{"formula": "amorphous In-Ga-O with In:Ga = 1:2", "case": "O atom (bonded to 1 In and 3 Ga; to 3 Ga without the defect; 3.74 Å from the defect) at an O vacancy (charge 0; the missing O was bonded to 1 In and 2 Ga; nearest metals Ga at 1.4 Å, Ga at 2.0 Å, In at 2.1 Å, Ga at 3.4 Å and Ga at 3.4 Å)", "xc": "LAK on r²SCAN geometries", "remark": "such values missed their lab check; a learned potential made the glass", "C_Q (e²qQ/h) of ¹⁷O [MHz]": 2.29}